DFT results

formula; case; theory; remark; result
hydroxylated m-HfO2(-111) termination (per nm²: 2.3 terminal OH, 2.3 μ-OH, 2.3 H2O); "surface O atom (bonded to 3 Hf, and to Zn of the adsorbate; 1.9 Å below the adsorbate-free surface's top heavy atom) beside the adsorbed product of the step O-H* + ZnEt2 → O-ZnEt* + C2H6, at a coverage of 0.76/nm²"; r²SCAN ΔSCF on r²SCAN+rVV10 geometries; "its lab check passed, but had no case like this; the product may have lower forms"; "O 1s core-level binding energy (CLBE, from the surface's pre-adsorption vacuum level, aligned to one measured peak) 534.51 eV; XPS chemical shift of O 1s from the substrate component -0.23 eV; O 1s core-level shift excluding final-state screening, relative to the same line of the substrate -0.24 eV; ΔBE_final(O 1s) vs. substrate peak 0.01 eV"
a-SiO2 terminated by OSi(CH3)3 (2.1 nm⁻²) and OH (2.1 nm⁻²); "O atom (in C3H6O2; bonded to C, and to Si of the surface) of reacted EtCOOH (turned into C4H9O2 (with CH3 from the slab, on Si)), at a coverage of 0.69/nm²"; HSE06 ΔSCF on r²SCAN+rVV10 geometries; "its lab check passed, but had no case like this; one small patch, and a learned potential made the glass; the surface is metastable, as it has a lower form; other products may be lower"; "O 1s core-level binding energy (CLBE, from the surface's pre-adsorption vacuum level, aligned to one measured peak) 536.53 eV; XPS chemical shift of O 1s from the substrate component -1.01 eV"
clean (10-10) surface of wurtzite ZnO; "O atom (bonded to H and C, and to Zn of the surface; donating an H bond to O) of intact adsorbed MeOH, at a coverage of 0.75/nm²"; r²SCAN ΔSCF on r²SCAN+rVV10 geometries; -; "O 1s core-level binding energy (CLBE, from the surface's pre-adsorption vacuum level, aligned to one measured peak) 538.07 eV; XPS chemical shift of O 1s from the substrate component 2.61 eV; O 1s core-level shift excluding final-state screening, relative to the same line of the substrate 1.02 eV; ΔBE_final(O 1s) vs. substrate peak 1.59 eV"